[HISS] CoCr2SnO6 (R3): effective mass of electrons = 1.51 m_e
[DFT-PBEsol] KLi2SeCl (I4mm): effective mass of electrons = 0.40 m_e
[DFT-PBEsol] InGaAlP3 (P3m1): effective mass of electrons = 0.13 m_e
[DFT-PBEsol] GaAl5P3As3 (P3m1): effective mass of electrons = 0.35 m_e